Relaxed structures from a DFT study of these cases:
- (cyclopentadienyl)tris(dimethylamido)zirconium adsorbed on a full inhibitor layer of aniline (bound by aniline → C6H6N* + ½ H2; 2.7 per nm²) on bare W(110)
- the reaction [C6H5N]H* + ZrCp(NMe2)3 → [C6H5N]Zr(C5H5)(NMe2)2* + HNMe2 (ZrCp(NMe2)3 = (cyclopentadienyl)tris(dimethylamido)zirconium) at a full inhibitor layer of aniline (bound by aniline → C6H6N* + ½ H2; 2.7 per nm²) on bare W(110)
- the reaction ZrCp(NMe2)3 → C11H22N3Zr* + H* (by C-H scission; ZrCp(NMe2)3 = (cyclopentadienyl)tris(dimethylamido)zirconium) at a full inhibitor layer of aniline (bound by aniline → C6H6N* + ½ H2; 2.7 per nm²) on bare W(110)
- the reaction ZrCp(NMe2)3 → Zr(C5H5)(NMe2)2* + NMe2* (ZrCp(NMe2)3 = (cyclopentadienyl)tris(dimethylamido)zirconium) at a full inhibitor layer of aniline (bound by aniline → C6H6N* + ½ H2; 2.7 per nm²) on bare W(110)
- (cyclopentadienyl)tris(dimethylamido)zirconium adsorbed on a full inhibitor layer of aniline (bound by aniline → C6H6N* + ½ H2; 2.7 per nm²), less one molecule per cell, on bare W(110)
- the reaction ZrCp(NMe2)3 → C11H22N3Zr* + H* (by C-H scission; ZrCp(NMe2)3 = (cyclopentadienyl)tris(dimethylamido)zirconium) at a full inhibitor layer of aniline (bound by aniline → C6H6N* + ½ H2; 2.7 per nm²), less one molecule per cell, on bare W(110)

They can include metastable forms and reference structures, such as a clean host or a free molecule. Learned potentials proposed many of the starting structures, and made any amorphous part.

A slab (C35H47N7W84Zr), relaxed in r2SCAN+rVV10 with the first 42 atoms held:
174
Lattice="12.9382 0 0 -5.9863 11.47 0 0 0 30" pbc="T T F"
W 3.862 0.273 6
W 11.586 0.819 6
W 6.373 1.365 6
W 1.159 1.912 6
W 8.883 2.458 6
W 3.669 3.004 6
W -1.545 3.55 6
W 6.179 4.096 6
W 0.965 4.643 6
W 8.69 5.189 6
W 3.476 5.735 6
W -1.738 6.281 6
W 5.986 6.827 6
W 0.772 7.374 6
W 8.497 7.92 6
W 3.283 8.466 6
W -1.931 9.012 6
W 5.793 9.558 6
W 0.579 10.104 6
W -4.635 10.651 6
W 3.09 11.197 6
W 0 0 8.235
W 7.724 0.546 8.235
W 2.51 1.092 8.235
W 10.235 1.639 8.235
W 5.021 2.185 8.235
W -0.193 2.731 8.235
W 7.531 3.277 8.235
W 2.317 3.823 8.235
W 10.042 4.37 8.235
W 4.828 4.916 8.235
W -0.386 5.462 8.235
W 7.338 6.008 8.235
W 2.124 6.554 8.235
W -3.09 7.101 8.235
W 4.635 7.647 8.235
W -0.579 8.193 8.235
W 7.145 8.739 8.235
W 1.931 9.285 8.235
W -3.283 9.832 8.235
W 4.441 10.378 8.235
W -0.772 10.924 8.235
W 3.284 8.455 10.433
W 0.587 10.105 10.435
W 3.116 11.171 10.417
W 3.87 0.255 10.457
W 11.59 0.844 10.458
W 6.353 1.362 10.46
W 1.154 1.921 10.49
W 8.898 2.469 10.473
W 3.651 3 10.475
W -1.549 3.581 10.465
W 6.209 4.077 10.452
W 0.965 4.642 10.495
W 8.693 5.19 10.479
W 3.463 5.739 10.473
W -1.757 6.286 10.495
W 5.998 6.83 10.478
W 0.755 7.375 10.459
W 8.487 7.928 10.503
W -1.927 9.014 10.47
W 5.801 9.553 10.508
W -4.633 10.644 10.493
W 7.854 0.544 12.552
W 10.253 1.729 12.622
W 4.846 4.845 12.606
W 2.1 6.55 12.626
W -0.618 8.226 12.613
W 4.398 10.414 12.567
W 12.872 0.066 12.691
W 2.629 1.066 12.668
W 5.065 2.146 12.652
W -0.206 2.79 12.654
W 7.516 3.286 12.704
W 9.983 4.366 12.707
W -0.364 5.494 12.744
W 7.281 6.023 12.672
W -3.082 7.133 12.698
W 4.601 7.65 12.707
W 1.914 9.239 12.671
W -3.325 9.783 12.722
W -0.69 10.912 12.713
W 2.289 3.817 12.791
W 7.113 8.768 12.784
N 6.382 2.216 14.357
N 1.092 2.761 14.36
N 2.587 5.436 14.361
N 9.946 5.723 14.432
C 6.76 0.837 14.556
C 1.198 1.335 14.567
C 3.938 5.883 14.571
H -2.008 5.993 14.608
C 2.564 10.596 14.559
C 8.177 0.55 14.701
C 2.511 0.773 14.832
C 4.91 4.841 14.777
C 6.312 5.233 14.763
C 6.7 6.614 14.843
C 1.602 9.53 14.825
C -4.615 9.933 14.811
C 0.178 9.917 14.807
C -3.387 10.766 14.773
C 0.015 0.58 14.901
C 4.258 7.27 14.867
C 5.653 7.637 14.853
H 3.606 10.386 14.872
C 7.044 10.637 14.92
C -0.245 11.301 14.856
N -0.288 5.535 15.006
H 0.446 7.465 15.063
H 8.839 1.235 15.229
H 6.123 2.699 15.219
H 0.917 3.282 15.211
H 7.007 4.529 15.197
H 1.992 5.424 15.184
H 12.071 1.086 15.273
H 4.594 3.934 15.281
H -0.515 9.209 15.259
H -2.563 10.33 15.331
H 7.584 6.837 15.422
H 3.529 7.904 15.355
H 5.892 8.535 15.401
H -4.531 9.034 15.417
H 6.206 10.138 15.382
H 4.891 0.125 15.46
H 3.168 1.335 15.493
H -1.151 3.67 15.485
H 1.898 8.746 15.518
H 8.958 3.532 15.582
C 9.422 5.608 15.736
C 0.087 6.677 15.716
C -0.689 4.53 15.972
C 8.951 4.394 16.245
H -3.063 7.648 16.213
H 1.051 6.446 16.409
H -0.651 7.039 16.451
H 0.186 4.19 16.572
C -3.452 6.711 16.604
H -1.394 4.931 16.709
H 3.043 4.199 16.845
H 4.338 9.84 17.083
H 4.936 6.059 17.217
H 1.992 10.358 17.244
C 8.506 4.3 17.558
C 3.234 4.733 17.764
H 8.136 3.349 17.927
C 9.042 6.614 17.914
H 5.001 8.41 17.886
C 4.252 5.696 17.971
C 4.261 9.204 17.976
N 2.929 8.657 18.091
H 0.904 9.292 18.119
C 1.92 9.713 18.126
Zr 2.001 6.869 18.301
C 8.535 5.409 18.398
H -3.855 7.486 18.558
H -0.24 5.147 18.773
H 4.513 9.831 18.843
C 2.558 4.538 18.998
H 2.017 10.333 19.028
H 1.736 3.859 19.168
C 4.176 6.122 19.314
H -1.583 6.157 19.271
H 8.178 5.332 19.419
C -0.545 5.896 19.511
N 0.32 7.061 19.46
H 4.805 6.867 19.779
C 3.132 5.404 19.956
H -1.076 8.45 20.216
C -0.074 8.054 20.432
H 0.624 8.892 20.441
H -0.532 5.419 20.503
H 2.833 5.499 20.989
H -0.103 7.63 21.446

A slab (C35H47N7W84Zr), relaxed in r2SCAN+rVV10 with the first 42 atoms held:
174
Lattice="12.9382 0 0 -5.9863 11.47 0 0 0 30" pbc="T T F"
W 3.862 0.273 6
W 11.586 0.819 6
W 6.373 1.365 6
W 1.159 1.912 6
W 8.883 2.458 6
W 3.669 3.004 6
W -1.545 3.55 6
W 6.179 4.096 6
W 0.965 4.643 6
W 8.69 5.189 6
W 3.476 5.735 6
W -1.738 6.281 6
W 5.986 6.827 6
W 0.772 7.374 6
W 8.497 7.92 6
W 3.283 8.466 6
W -1.931 9.012 6
W 5.793 9.558 6
W 0.579 10.104 6
W -4.635 10.651 6
W 3.09 11.197 6
W 0 0 8.235
W 7.724 0.546 8.235
W 2.51 1.092 8.235
W 10.235 1.639 8.235
W 5.021 2.185 8.235
W -0.193 2.731 8.235
W 7.531 3.277 8.235
W 2.317 3.823 8.235
W 10.042 4.37 8.235
W 4.828 4.916 8.235
W -0.386 5.462 8.235
W 7.338 6.008 8.235
W 2.124 6.554 8.235
W -3.09 7.101 8.235
W 4.635 7.647 8.235
W -0.579 8.193 8.235
W 7.145 8.739 8.235
W 1.931 9.285 8.235
W -3.283 9.832 8.235
W 4.441 10.378 8.235
W -0.772 10.924 8.235
W -1.549 3.554 10.443
W 0.763 7.402 10.431
W 3.283 8.454 10.446
W 0.588 10.112 10.432
W 3.102 11.173 10.443
W 3.886 0.296 10.46
W 11.586 0.842 10.458
W 6.359 1.353 10.478
W 1.159 1.917 10.525
W 8.887 2.454 10.472
W 3.66 3.007 10.522
W 6.193 4.064 10.451
W 0.969 4.645 10.494
W 8.701 5.197 10.461
W 3.465 5.74 10.492
W -1.753 6.283 10.467
W 5.988 6.82 10.465
W 8.488 7.921 10.482
W -1.938 9.019 10.464
W 5.799 9.557 10.517
W -4.637 10.656 10.496
W 10.263 1.706 12.574
W 7.565 3.301 12.575
W -0.393 5.506 12.556
W 7.292 6.034 12.647
W -0.616 8.191 12.606
W -3.295 9.783 12.605
W 4.393 10.421 12.604
W 7.812 0.554 12.69
W 2.612 1.05 12.661
W -0.177 2.77 12.682
W 10.027 4.399 12.69
W 4.886 4.811 12.654
W 2.063 6.559 12.658
W -3.064 7.123 12.694
W 4.606 7.649 12.711
W 7.075 8.738 12.706
W 1.918 9.264 12.674
W -0.722 10.91 12.664
W 12.769 0.012 12.824
W 5.126 2.135 12.925
W 2.271 3.9 12.854
N 2.611 5.571 14.425
N -2.992 5.75 14.423
N 1.034 3.093 14.456
C 0.1 9.54 14.546
C 3.988 5.976 14.578
C -5.184 10.37 14.593
C -3.819 11.002 14.552
C 6.248 0.565 14.717
C 0.998 1.701 14.707
C 6.34 5.236 14.717
C 2.323 10.571 14.729
C 7.705 0.433 14.839
C 2.244 0.982 14.773
C 4.92 4.883 14.793
C 6.797 6.61 14.83
C 5.769 7.665 14.844
C 1.534 9.361 14.81
C -0.562 10.832 14.804
N 5.664 1.863 14.912
H 9.059 5.577 14.889
C 4.366 7.34 14.893
H -0.504 8.667 14.855
H 7.787 9.332 14.937
C -0.256 1.081 15.012
H 7.011 4.482 15.117
H -3.061 10.416 15.08
H 3.353 10.518 15.097
C 6.606 11.14 15.059
H 0.642 3.673 15.191
H 3.071 1.444 15.287
H 11.842 1.695 15.319
H 8.47 3.229 15.347
H 2.057 5.588 15.281
H 8.252 1.202 15.361
H 4.593 4.041 15.396
H 3.667 8.005 15.384
H 6.027 8.581 15.363
H -1.459 10.865 15.411
H -1.348 3.964 15.456
C -2.031 5.973 15.462
H 7.673 6.794 15.451
H 1.832 8.554 15.473
H 5.757 10.655 15.524
H -2.666 7.986 15.811
C -1.194 4.946 15.889
C -1.982 7.202 16.124
C 8.627 3.164 16.428
H 9.897 1.302 16.547
H 3.866 0.782 16.67
H 3.111 3.039 16.802
C -0.275 5.164 16.913
Zr 6.336 2.223 16.96
C 9.631 2.27 16.958
H 5.677 5.502 16.981
H 0.495 10.436 17.013
C -1.061 7.421 17.139
H 8.049 5.215 17.159
H 0.335 4.341 17.275
C 8.641 4.32 17.291
N 4.043 1.289 17.533
C -0.184 6.409 17.524
H 2.001 1.902 17.604
C 3.009 2.333 17.628
H -1.02 8.388 17.63
H 2.127 10.397 17.687
C 1.094 10.728 17.875
C 5.485 5.183 18
N 7.019 0.68 18.105
C 10.154 2.827 18.11
N 5.685 3.762 18.175
C 9.533 4.088 18.326
H 4.452 5.473 18.254
H 0.532 6.58 18.319
H -1.408 10.957 18.47
C 3.892 0.316 18.624
H 3.145 2.88 18.56
H 6.153 5.754 18.664
H -3.12 11.403 18.677
H 10.879 2.36 18.765
H 0.735 10.168 18.754
H 9.727 4.757 19.154
H 8.747 0.628 19.304
C 7.729 1.038 19.318
H 7.842 2.12 19.415
H 4.133 0.79 19.575
C 5.552 3.445 19.585
H 5.592 2.371 19.768
H 4.593 3.812 19.984
H 7.215 0.653 20.213
H 6.349 3.917 20.181

A slab (C33H40N6W84Zr), relaxed in r2SCAN+rVV10 with the first 42 atoms held:
164
Lattice="12.9382 0 0 -5.9863 11.47 0 0 0 30" pbc="T T F"
W 3.862 0.273 6
W 11.586 0.819 6
W 6.373 1.365 6
W 1.159 1.912 6
W 8.883 2.458 6
W 3.669 3.004 6
W -1.545 3.55 6
W 6.179 4.096 6
W 0.965 4.643 6
W 8.69 5.189 6
W 3.476 5.735 6
W -1.738 6.281 6
W 5.986 6.827 6
W 0.772 7.374 6
W 8.497 7.92 6
W 3.283 8.466 6
W -1.931 9.012 6
W 5.793 9.558 6
W 0.579 10.104 6
W -4.635 10.651 6
W 3.09 11.197 6
W 0 0 8.235
W 7.724 0.546 8.235
W 2.51 1.092 8.235
W 10.235 1.639 8.235
W 5.021 2.185 8.235
W -0.193 2.731 8.235
W 7.531 3.277 8.235
W 2.317 3.823 8.235
W 10.042 4.37 8.235
W 4.828 4.916 8.235
W -0.386 5.462 8.235
W 7.338 6.008 8.235
W 2.124 6.554 8.235
W -3.09 7.101 8.235
W 4.635 7.647 8.235
W -0.579 8.193 8.235
W 7.145 8.739 8.235
W 1.931 9.285 8.235
W -3.283 9.832 8.235
W 4.441 10.378 8.235
W -0.772 10.924 8.235
W -1.55 3.552 10.438
W 0.764 7.404 10.431
W 3.283 8.455 10.446
W 0.588 10.111 10.433
W 3.102 11.174 10.442
W 3.883 0.297 10.463
W 11.589 0.841 10.457
W 6.357 1.353 10.475
W 1.159 1.916 10.528
W 8.886 2.454 10.471
W 3.657 3.006 10.524
W 6.191 4.065 10.451
W 0.969 4.645 10.491
W 8.7 5.198 10.462
W 3.464 5.741 10.49
W -1.754 6.283 10.467
W 5.987 6.82 10.462
W 8.49 7.92 10.484
W -1.938 9.016 10.467
W 5.8 9.558 10.514
W -4.634 10.656 10.496
W -0.392 5.503 12.546
W 10.261 1.708 12.571
W 7.558 3.303 12.582
W 4.882 4.814 12.646
W 7.296 6.037 12.646
W -0.609 8.187 12.613
W -3.286 9.777 12.612
W 4.395 10.423 12.601
W 7.808 0.56 12.68
W 2.614 1.047 12.682
W -0.183 2.774 12.681
W 10.021 4.392 12.685
W 2.066 6.561 12.655
W -3.05 7.111 12.71
W 4.612 7.649 12.712
W 7.079 8.745 12.694
W 1.919 9.268 12.685
W -0.721 10.908 12.662
W 12.776 0.02 12.825
W 5.113 2.127 12.932
W 2.263 3.9 12.86
N 2.604 5.587 14.427
N -2.979 5.706 14.447
N 1.015 3.073 14.455
C -3.809 10.986 14.546
C 3.986 5.985 14.567
C 0.116 9.549 14.554
C -5.17 10.346 14.578
C 6.235 0.572 14.713
C 1.007 1.675 14.704
C 6.325 5.194 14.706
C 2.327 10.608 14.744
C 7.692 0.46 14.836
C 2.264 0.963 14.795
C 4.902 4.88 14.784
C 6.815 6.554 14.832
C 5.804 7.63 14.834
C 1.551 9.39 14.827
C -0.564 10.833 14.797
N 5.61 1.848 14.901
H 9.047 5.56 14.872
C 4.391 7.341 14.887
H -0.473 8.666 14.856
H 7.808 9.304 14.914
C -0.242 1.042 15.02
H 6.976 4.404 15.069
H -3.047 10.4 15.069
H 3.361 10.565 15.102
C 6.62 11.104 15.058
H 0.614 3.641 15.197
H 8.234 1.261 15.31
H 11.849 1.65 15.312
H 2.057 5.612 15.288
H 3.058 1.352 15.418
H 4.553 4.048 15.381
H 3.711 8.016 15.391
H 6.082 8.54 15.351
H -1.434 10.884 15.44
H -1.813 3.604 15.51
C -2.018 5.721 15.511
H 7.686 6.726 15.465
H 1.867 8.578 15.473
H 5.771 10.61 15.512
H -2.1 7.835 15.798
H 8.698 3.26 15.926
C -1.485 4.521 15.986
C -1.639 6.911 16.133
H 2.525 3.527 16.641
C 8.252 3.141 16.906
Zr 5.857 2.243 17.046
C -0.558 4.511 17.024
C -0.689 6.905 17.15
H 0.739 10.832 17.062
H 3.058 1.955 17.265
H 7.327 5.127 17.282
H 3.737 5.526 17.342
H 8.769 1.035 17.447
H -0.173 3.565 17.394
C 3.047 3.028 17.472
C 7.539 4.126 17.625
C -0.134 5.709 17.592
H -0.38 7.841 17.6
C 8.302 1.973 17.711
N 4.391 3.551 17.656
H -0.581 9.914 17.777
C 0.059 10.797 17.916
N 5.245 0.528 18.019
C 4.314 4.933 18.069
H 5.299 5.387 18.145
H 2.446 3.175 18.383
H 0.603 5.708 18.386
H 0.66 10.629 18.826
C 7.628 2.243 18.922
C 7.15 3.567 18.866
H 3.807 5.03 19.041
C 4.442 0.489 19.222
H -2.26 11.124 19.194
H 3.88 1.413 19.353
H 6.568 4.06 19.629
H 7.477 1.544 19.731
H 5.067 0.346 20.119

A slab (C35H47N7W84Zr), relaxed in r2SCAN+rVV10 with the first 42 atoms held:
174
Lattice="12.9382 0 0 -5.9863 11.47 0 0 0 30" pbc="T T F"
W 3.862 0.273 6
W 11.586 0.819 6
W 6.373 1.365 6
W 1.159 1.912 6
W 8.883 2.458 6
W 3.669 3.004 6
W -1.545 3.55 6
W 6.179 4.096 6
W 0.965 4.643 6
W 8.69 5.189 6
W 3.476 5.735 6
W -1.738 6.281 6
W 5.986 6.827 6
W 0.772 7.374 6
W 8.497 7.92 6
W 3.283 8.466 6
W -1.931 9.012 6
W 5.793 9.558 6
W 0.579 10.104 6
W -4.635 10.651 6
W 3.09 11.197 6
W 0 0 8.235
W 7.724 0.546 8.235
W 2.51 1.092 8.235
W 10.235 1.639 8.235
W 5.021 2.185 8.235
W -0.193 2.731 8.235
W 7.531 3.277 8.235
W 2.317 3.823 8.235
W 10.042 4.37 8.235
W 4.828 4.916 8.235
W -0.386 5.462 8.235
W 7.338 6.008 8.235
W 2.124 6.554 8.235
W -3.09 7.101 8.235
W 4.635 7.647 8.235
W -0.579 8.193 8.235
W 7.145 8.739 8.235
W 1.931 9.285 8.235
W -3.283 9.832 8.235
W 4.441 10.378 8.235
W -0.772 10.924 8.235
W -1.552 3.556 10.446
W 0.765 7.403 10.431
W 3.285 8.455 10.446
W 0.59 10.109 10.432
W 3.107 11.173 10.441
W 3.883 0.297 10.463
W 11.591 0.843 10.462
W 6.362 1.352 10.465
W 1.153 1.916 10.529
W 8.889 2.461 10.477
W 3.649 3.005 10.509
W 6.193 4.064 10.456
W 0.967 4.644 10.493
W 8.693 5.193 10.473
W 3.464 5.742 10.485
W -1.755 6.283 10.466
W 5.987 6.818 10.465
W 8.485 7.917 10.484
W -1.936 9.018 10.461
W 5.799 9.557 10.514
W -4.634 10.658 10.494
W -0.392 5.508 12.548
W 10.262 1.715 12.579
W 7.559 3.311 12.607
W 4.869 4.822 12.633
W 2.075 6.562 12.647
W -0.606 8.196 12.612
W -3.288 9.781 12.606
W 4.399 10.422 12.601
W 7.815 0.548 12.664
W 2.606 1.035 12.695
W -0.187 2.781 12.689
W 10.014 4.396 12.714
W 7.282 6.028 12.683
W -3.058 7.129 12.674
W 4.615 7.643 12.723
W 7.078 8.748 12.683
W 1.923 9.263 12.686
W -0.717 10.891 12.658
W 12.784 0.022 12.833
W 2.261 3.896 12.849
W 5.101 2.125 12.893
N 2.591 5.566 14.418
N 9.921 5.77 14.444
N 1.052 3.048 14.453
C 3.972 5.941 14.588
C 0.095 9.56 14.602
C -5.165 10.336 14.591
C -3.793 10.958 14.562
C 6.249 0.589 14.662
C 1.048 1.644 14.68
N 5.665 1.872 14.734
C 2.327 10.609 14.7
C 7.702 0.475 14.814
C 2.303 0.937 14.818
C 4.87 4.825 14.799
C 6.294 5.118 14.766
H 8.988 5.778 14.84
C 5.809 7.567 14.841
C 1.538 9.395 14.829
C -0.556 10.863 14.807
C 6.8 6.471 14.877
C 4.389 7.299 14.895
H -0.507 8.696 14.932
H 7.796 9.288 14.909
C -0.211 1.039 15.009
H 6.927 4.315 15.134
H -0.822 4.521 15.103
H -3.039 10.349 15.072
H 3.363 10.553 15.058
C 6.632 11.104 15.07
H 11.908 1.688 15.289
H 0.755 3.593 15.257
H 4.505 3.934 15.291
H 2.021 5.629 15.26
H 6.103 8.48 15.346
H 8.202 1.261 15.362
H 3.713 7.983 15.393
H -1.464 10.945 15.389
H 3.074 1.34 15.469
C -2.119 6.149 15.468
H 1.866 8.595 15.486
H 5.771 10.615 15.512
H 8.684 3.36 15.602
H 7.636 6.631 15.561
C -0.963 5.408 15.719
H -3.289 7.841 16.086
H 10.094 1.197 16.258
C -2.404 7.247 16.293
H 6.045 2.251 16.386
C 9.198 3.218 16.545
C -0.11 5.753 16.762
C 9.985 2.083 16.87
H 0.762 5.141 16.977
H 2.003 11.111 17.133
H 4.226 1.215 17.341
C -1.543 7.596 17.325
H 4.41 3.599 17.396
H 5.657 0.192 17.518
N 6.06 2.269 17.461
H 5.992 4.383 17.498
C 9.307 4.139 17.609
C -0.386 6.856 17.564
H 8.838 5.111 17.655
C 5.197 1.126 17.838
C 5.403 3.536 17.851
H -1.769 8.463 17.938
H 3.295 10.195 17.924
C 10.576 2.299 18.133
C 2.304 10.649 18.082
H 1.586 9.837 18.268
H 0.284 7.128 18.372
Zr 8.109 2.071 18.517
C 10.146 3.567 18.596
H 11.227 1.613 18.655
H 5.041 1.109 18.919
H 5.305 3.589 18.935
N 8.293 0.146 19.165
H 10.432 4.023 19.532
H 8.483 5.003 20.12
N 7.62 3.09 20.223
H 3.758 10.616 20.327
C 2.75 11.046 20.415
H 6.533 1.336 20.688
H 2.081 10.236 20.742
C 7.846 4.409 20.771
H 6.895 4.948 20.891
C 6.702 2.345 21.074
H 8.759 0.335 21.198
H 5.726 2.846 21.153
H 8.313 4.356 21.765
H 7.101 2.244 22.094

A slab (C29H41N6W84Zr), relaxed in r2SCAN+rVV10 with the first 42 atoms held:
161
Lattice="12.9382 0 0 -5.9863 11.47 0 0 0 27.5" pbc="T T F"
W 3.862 0.273 6
W 11.586 0.819 6
W 6.373 1.365 6
W 1.159 1.912 6
W 8.883 2.458 6
W 3.669 3.004 6
W -1.545 3.55 6
W 6.179 4.096 6
W 0.965 4.643 6
W 8.69 5.189 6
W 3.476 5.735 6
W -1.738 6.281 6
W 5.986 6.827 6
W 0.772 7.374 6
W 8.497 7.92 6
W 3.283 8.466 6
W -1.931 9.012 6
W 5.793 9.558 6
W 0.579 10.104 6
W -4.635 10.651 6
W 3.09 11.197 6
W 0 0 8.235
W 7.724 0.546 8.235
W 2.51 1.092 8.235
W 10.235 1.639 8.235
W 5.021 2.185 8.235
W -0.193 2.731 8.235
W 7.531 3.277 8.235
W 2.317 3.823 8.235
W 10.042 4.37 8.235
W 4.828 4.916 8.235
W -0.386 5.462 8.235
W 7.338 6.008 8.235
W 2.124 6.554 8.235
W -3.09 7.101 8.235
W 4.635 7.647 8.235
W -0.579 8.193 8.235
W 7.145 8.739 8.235
W 1.931 9.285 8.235
W -3.283 9.832 8.235
W 4.441 10.378 8.235
W -0.772 10.924 8.235
W 3.876 0.27 10.445
W 3.281 8.449 10.448
W 0.587 10.107 10.434
W 3.115 11.162 10.415
W 11.591 0.831 10.458
W 6.355 1.366 10.458
W 1.156 1.914 10.53
W 8.895 2.471 10.47
W 3.646 3.005 10.493
W -1.535 3.57 10.468
W 6.201 4.085 10.459
W 0.968 4.64 10.5
W 8.692 5.196 10.47
W 3.458 5.741 10.487
W -1.759 6.289 10.457
W 5.991 6.819 10.468
W 0.748 7.378 10.457
W 8.479 7.918 10.474
W -1.933 9.017 10.473
W 5.804 9.549 10.515
W -4.627 10.655 10.504
W 7.838 0.53 12.547
W 10.254 1.681 12.597
W 4.851 4.863 12.636
W 2.079 6.562 12.648
W -0.571 8.251 12.608
W -3.275 9.834 12.623
W 4.397 10.407 12.588
W 2.643 1.065 12.719
W 5.048 2.15 12.652
W -0.171 2.738 12.653
W 7.52 3.282 12.691
W 9.999 4.338 12.695
W -0.44 5.508 12.71
W 7.316 6.018 12.681
W -3.113 7.13 12.698
W 4.618 7.627 12.725
W 7.086 8.743 12.687
W 1.906 9.237 12.692
W -0.692 10.917 12.716
W 12.801 0.003 12.838
W 2.281 3.885 12.845
N 6.386 2.26 14.34
N 1.002 3.048 14.433
N 2.65 5.562 14.412
C 6.752 0.887 14.559
C 4.023 5.985 14.58
C -1.237 6.967 14.562
C -5.047 10.327 14.625
C 2.542 10.621 14.594
C -3.692 10.996 14.6
C 8.167 0.579 14.692
C 1.034 1.644 14.657
C -1.86 4.71 14.731
C 9.816 5.532 14.717
C 2.322 0.991 14.835
C 4.967 4.904 14.812
C 6.383 5.261 14.826
C -0.677 5.604 14.849
C -2.718 6.975 14.829
C 5.791 7.684 14.841
C 6.818 6.629 14.875
C 4.385 7.356 14.898
H -0.642 7.802 14.923
C 1.559 9.59 14.889
H 3.575 10.407 14.919
C -0.25 11.376 14.907
C -0.195 0.993 15.022
H 7.925 9.284 14.957
C 0.16 10.014 14.977
H -1.833 3.714 15.146
C 6.725 11.059 15.093
H 8.833 1.276 15.196
H 6.096 2.748 15.188
H 0.632 3.582 15.217
H 8.916 5.188 15.215
H -2.908 10.464 15.152
H 11.896 1.588 15.345
H 7.054 4.529 15.268
H 2.123 5.514 15.283
H 6.051 8.61 15.337
H 4.845 0.227 15.437
H 4.608 4.052 15.385
H -3.235 7.702 15.448
H 3.683 8.01 15.4
H 7.701 6.841 15.47
H 1.86 8.761 15.517
H -0.515 9.373 15.533
H 5.885 10.546 15.542
H 3.001 1.414 15.572
H 0.115 5.424 15.577
H 9.177 3.355 16.503
H 0.952 7.083 16.468
H 10.355 2.117 16.972
Zr -2.12 5.946 16.954
C 9.816 3.014 17.324
H 8.098 8.533 17.285
C 0.773 7.292 17.525
H -3.088 8.729 17.504
H 0.952 8.366 17.679
N 10.725 4.05 17.762
H 7.081 6.313 17.845
N 9.149 6.773 17.857
N -0.565 6.915 17.917
C -3.973 8.208 17.886
H 9.155 2.681 18.138
H 1.534 6.752 18.11
H 8.152 5.007 18.388
C 8 6.087 18.409
H -0.768 2.708 18.529
C -1.369 3.576 18.842
H -4.142 8.572 18.911
H -0.684 4.36 19.168
C -0.8 7.291 19.305
H 7.821 6.382 19.455
H -0.69 8.376 19.45
H -1.806 7.007 19.622
H 10.973 3.259 19.71
H -0.081 6.798 19.976
